DFT results

According to PBEsol ΔSCF on r2SCAN+rVV10 geometries, a Hf atom (in C12H33HfN4; bonded to 4 N, and to 2 O of the surface) of reacted Hf(NEtMe)4 (turned into C12H33HfN4 (with H from the slab, on Ga and O)) on amorphous InGaZnO4 with 6.9 OH groups/nm² (0.43 nm⁻² coverage) (remark: its lab check passed, but had no case like this; one small patch, and a learned potential made the glass; the surface is metastable, as it has a lower form; its calibration, in a metal, may not carry over; other products may be lower; less sure for a transition metal in a compound) has a Hf 4f7/2 binding energy (referenced to the vacuum level of the adsorbate-free surface, calibrated to one measured line) of 19.95 eV.

At the rev-vdW-DF2 level, an ordered monolayer of the sulfonic acid C6H6O3S (R-SO3H → RSO3* + ½ H2, R = phenyl) on pristine (111) facet of Au (areal density 4.58 nm⁻², 2-molecule supercell) (remark: not checked against measurements; without the herringbone reconstruction) shows a monolayer formation energy per molecule from the uncoated substrate and the vapor (negative values favorable) of -0.52 eV, a reaction energy per unit area relative to the uncoated surface and gas-phase molecules (negative = favorable) of -2.4 eV/nm² and a bare-surface work function Φ0 of 5.48 eV.

According to RPBE at r2SCAN's lattice, a defect pair of boron substituting for aluminum and magnesium substituting for aluminum in w-AlN (charge 0, Cs symmetry, local vibrational mode: the highest of 3, mainly a stretch of N-B) has an ω_harm of 1061 cm-1.

At the rev-vdW-DF2 level, Zn4 cluster on defective freestanding 1L-MoS2, with 1 of every 16 top-face S atoms missing (best structure from the search, no reaction with the substrate) (remark: the same calculation in r2SCAN+rVV10 missed its lab check; each separated part has a vacancy of its own; a cluster changed between flat and heaped in this method; the flat form isn't level) shows an Eb = [n E_adatom/slab − E_cluster/slab − (n − 1) E_slab]/n of 0.05 eV, an energy required to detach a single atom from the cluster onto the bare surface as an isolated adatom of -0.08 eV and an energy to split into supported clusters of 2 and 2 atoms of -0.33 eV.

According to r2SCAN on r2SCAN+rVV10 geometries, an F atom (bonded to 2 Ga of the surface) of reacted ClF3 (split into Cl (on As), F (on As) and 2 × F (on Ga)) on GaAs(110) (clean surface) (0.74 nm⁻² coverage) (remark: other products may be lower) has a ground-state q_Bader(F) of -0.78 e, a Bader charge of F with the core hole (hole charge included) of -0.06 e and a screening electrons gained by the adsorbate with the core hole (Bader count, which overstates charge transfer) of 0.23.

According to r2SCAN+rVV10, the reaction PH3(g) → PH2* + H* (dissociative adsorption; PH2 goes to the In rest atom and H to the In adatom) at an adatom and the nearest rest atom (bare In and bare In) on clean InN(0001)-2×2 with In adatoms (1.30 nm² cell) (remark: not checked against measurements; its electronic state is in doubt) has a reaction energy relative to the separated reactants of -1.34 eV.

According to r2SCAN on HSE06 geometries, K on Ga's site in wurtzite GaN (P63mc) (charge +1, spin 3/2, about Cs symmetry, nucleus: K with 5 N at 2.36 to 3.20 Å, part of the defect, 2.36 Å from the atom with the most spin) (remark: a state with opposed spins is lower; the ground state is unsure; the isotropic part lacks core polarization) has a ³⁹K isotropic hyperfine parameter a of 12.3 MHz and an anisotropic ³⁹K hyperfine constant b (A∥ = a + 2b) of -1.20 MHz.

At the rev-vdW-DF2 level, C* on Ru(0001) with 3.9 pre-adsorbed C* per nm² (supercell area of 1.02 nm²) (remark: the layer rearranges into a higher form than its reference, and a lower one may exist; the search may have missed a lower arrangement of the layer) shows a q_Bader(ads) of -0.56 e, a change in work function due to adsorption of 0.09 eV and an ω_max of the adsorbate (harmonic) of 616 cm-1.